Computed values

According to r²SCAN, a Ta-for-W substitution (TaW) (12-fold site) in TiW [No. 146] (1 in 16) has a substitution energy of 0.08 eV.